Calculated properties

NiAu intermetallic (space group P4/nmm), (101) slab, 10.4 Å thick by HSE06 (remark: doubtful: the cells may be in different spin or electronic states, so their differences needn't come from the stated change) → vacuum work function 4.71 eV
SnGe2 (tin germanide) (space group C2/m), (100) slab, H-passivated thin film, t = 18.9 Å by PBEsol+D3(BJ) → vacuum work function 4.08 eV
ThAu2In intermetallic, (110)-oriented film, thickness ~12 Å, Hg replacing the outermost Au atoms by BEEF-vdW → vacuum work function 4.17 eV
SrMg2SnSi (strontium magnesium tin silicide) (space group I4mm), (100) slab, 6.9 Å thick by PBEsol → vacuum work function 3.74 eV
CaLa2Ag6 intermetallic (space group P6/mmm), (10-10) slab, 14.3 Å thick by vdW-DF-cx → vacuum work function 3.13 eV
La3NiCu3 intermetallic (space group C2/m), (001) slab, 14.5 Å thick by r2SCAN → vacuum work function 2.96 eV
Ru4Rh3 (space group P63/m), (0001) surface, 4.3 Å film by LDA → vacuum work function 5.20 eV
CrMn2Al intermetallic (space group P4/mmm), (110) slab, 8.0 Å thick by r2SCAN (remark: doubtful) → vacuum work function 4.82 eV
Zr6AlN (zirconium aluminum nitride) (space group R-3), (11-20) slab, 12.6 Å thick by PBEsol → vacuum work function 3.60 eV
TaW3 (space group Immm), (010) surface, 9.0 Å film by HSE06 → vacuum work function 4.79 eV
Pd4AuSn intermetallic (space group C2/m), (100) slab, 8.4 Å thick by rev-vdW-DF2 → vacuum work function 4.81 eV
NbSn2 intermetallic (space group I4/mmm), (001) slab, 18.5 Å thick by HSE06 → vacuum work function 3.85 eV
Co6PdNi intermetallic (space group P3m1), (11-20) slab, 3.8 Å thick by HSEsol (remark: doubtful: the run may have ended in a false, metastable or unconverged electronic or spin state) → vacuum work function 4.18 eV
W3Cr intermetallic (space group Fm-3m), (110) slab, 6.5 Å thick by vdW-DF-cx → vacuum work function 4.71 eV
PtAu3In2 intermetallic (space group C2/m), (100) slab, 6.3 Å thick by r2SCAN+SOC → vacuum work function 4.49 eV
MnSi2 (manganese silicide) (space group I4/mmm), (001) slab, 14.6 Å thick by r2SCAN (remark: doubtful) → vacuum work function 4.84 eV
ordered Mg0.2Zn0.8Pt (space group P4/mmm), (101) slab, 8.5 Å thick by WC → vacuum work function 4.13 eV
Co4NiAl5 intermetallic (space group P4/mmm), (110) slab, 8.0 Å thick by PBEsol → vacuum work function 4.91 eV
Y6Sb5Se (space group C2/m), (010) slab, 19.2 Å thick by HSE03 → vacuum work function 3.85 eV
GaAl3BAs5 (space group R3m), (11-20) slab, 5.8 Å thick by PBEsol → vacuum work function 4.78 eV
Rh3Cu intermetallic (space group I4/mmm), (100) slab, 5.6 Å thick by optB88-vdW → vacuum work function 5.22 eV
Nb5Ru6Pt (space group Immm), (001) surface, 12.7 Å film by r2SCAN → vacuum work function 4.57 eV
Co2Al5 intermetallic (space group R-3m), (11-20) slab, 6.9 Å thick by PBEsol → vacuum work function 4.20 eV
C40 NbGe2, (0001) slab, 11.3 Å thick by HSE12 → vacuum work function 4.40 eV